r²SCAN predicts that tetragonal Nb2ZrGeO8 (I-42m) has an E_f of -2.74 eV/atom.
rev-vdW-DF2 gives monoclinic Cd4GeSiO8 (P2/m) ((010) in-plane biaxial strain of +1.6%) an average volume per atom of 11.8 Å^3/atom.
DD-r²SCANH gives monoclinic Sr2SnH8 (C2/m) a calculated electronic band gap of 4.08 eV.
PBEsol predicts that tetragonal Y3ZnGa2 (I4/mmm) (I4/mmm-type order, 56% pairs of dissimilar atoms) has a density of electronic states g(E) within roughly 0.4 eV on either side of the Fermi level of 0.593 states/eV per atom and a relative energy E_rel (reference: P4/mmm ordering) of -4.972 meV atom⁻¹.
r²SCAN predicts that tetragonal Hf4Ni4TlInSb2 (I-4) (remark: doubtful) has an electron effective mass m* of 0.51 m_e.
r²SCAN+D3(BJ) gives tetragonal Mg2CuGaSe4 (I-4) an average volume per atom of 23.7 Å^3/atom.
rVV10 predicts that monoclinic C12H12O4 (C2/m) (pressure: 1.5 GPa) has a lowest zone-center optical phonon frequency (negative if imaginary) of 36.26 1/cm.
r²SCAN+SOC predicts that Ti2V2Cu3 (P3m1) has a density of electronic states g(E) within roughly 0.2 eV on either side of the Fermi level of 1.287 states/eV per atom.
PBEsol predicts that tetragonal TiRu5Al4 (P4/mmm) has an E_f of -0.67 eV/atom.
PBEsol predicts that orthorhombic BaCu2O3 (Cmmm) has a density of electronic states g(E) within roughly 0.4 eV on either side of the Fermi level of 0.296 states/eV per atom.
PBEsol+D3(BJ) gives orthorhombic strontium stannate (Imma) (uniaxial strain ∥ [010]: +3.6%, transverse dimensions constant) an energy difference ΔE with respect to the unstrained lattice of 12.85 meV atom⁻¹ and a longitudinal stress in uniaxial tension (+) or compression (−) of 8.147 GPa.
LDA predicts that orthorhombic SrPdNiZn5 (Imm2) (remark: doubtful: it includes the strain energy of another functional's geometry) has an E_f of -0.24 eV/atom.
PET-MAD-S 1.6 (machine-learned potential) predicts that monoclinic RbKCu4Cl4I2 (Pm) has a Hill shear modulus of 5.77 GPa, a Hill-averaged Young's modulus of 15.43 GPa, a Poisson's ratio (Voigt–Reuss–Hill average) of 0.336, a polycrystalline longitudinal sound velocity of 2.407 km/s, a polycrystalline transverse sound velocity of 1.196 km/s and a θ_D from elastic constants of 133.9 K.
r²SCAN+D3(BJ) gives rhombohedral Ge3SeS5 (R3) a calculated density of 4.178 g/cc, an average nearest-neighbor distance ⟨d_NN⟩ of 2.410 angstrom, a lattice parameter a of 5.951 angstrom, a c of 17.77 angstrom and an average distance from the Ge site to its 6 nearest neighbors of 2.427 angstrom.
LDA (VWN) gives orthorhombic PbSnS2 (Amm2) ((001) in-plane biaxial strain of -0.5%) a calculated direct gap E_g,dir of 0.724 eV.
PBEsol gives monoclinic Ge2TeS3 (C2) (+1% uniaxial strain parallel to [010]) an electron effective mass m* of 0.56 m_e.
PBEsol+DMFT predicts that orthorhombic TaPt2Ni (Pmmn) has a largest lasting magnetic moment of any d shell in the paramagnetic regime of 0.115 μ_B, a maximum instantaneous local moment of a d shell of 1.018 μ_B and a m*/m_band of 1.249.
r²SCAN predicts that monoclinic HgTl2PbBr4 (C2/m) ((100) in-plane biaxial strain of -1.5%) has a distance from Hg to its farthest first-shell neighbor of 3.829 angstrom and an out-of-plane strain normal to (100) of 2.430 %.
r²SCAN gives TaCo5 (P-62m) (on the lattice of TaCu5) a calculated electronic band gap of 0.00 eV.
PBEsol gives Sr3Fe2O4Cl2 (I4/mmm) a K_0 of 69 GPa.
optB88-vdW gives SrHOCl (P63mc) a total energy with respect to the C2/m structure of -4.98 meV atom⁻¹.
r²SCAN+rVV10 gives cubic BaSrScFeO6 (F-43m) (remark: not the ground state; doubtful) a direction-averaged hole mass m_h (harmonic mean) of 1.235 m_e.
SOGGA predicts that Ge7Si2C (R3m) has an average volume per atom of 19.7 Å^3/atom.
rMS-RPBEl gives cubic Mg3Dy (Fm-3m) (remark: not the ground state) a magnetic moment of 1.18 Bohr magnetons per atom.
HSE06 predicts that trigonal YInPbCl6 (P312) has an average volume per atom of 34.7 Å^3/atom.
TASK predicts that C14H14Cl2HgN2O (P-1) (at 3 GPa) has a direction-averaged hole mass m_h (harmonic mean) of 3.671 m_e.
CAM-B3LYP gives monoclinic Ge2S3Se (Cm) a calculated electronic band gap of 5.49 eV.
r²SCAN gives hexagonal TaNi7 (P-6m2) a Hill shear modulus of 85.22 GPa, a Hill-averaged Young's modulus of 227.8 GPa, a C11 of 358.0 GPa, a C12 of 186.7 GPa, a C13 of 149.0 GPa and a C33 of 408.5 GPa.
SOGGA gives rhombohedral Pb5S2Te3 (R-3m) a calculated direct gap E_g,dir of 0.559 eV.
rMS-RPBEl predicts that Sn4GeSiC2 (Pm) (+3% uniaxial strain along [100]) has a calculated electronic band gap of 0.00 eV.
GW (G₀W₀@HSE06) predicts that rhombohedral AgCl3 (R-3m) has a calculated direct gap E_g,dir of 2.764 eV.
LDA predicts that delafossite silver aluminum oxide (R-3m) has a calculated direct gap E_g,dir of 2.806 eV.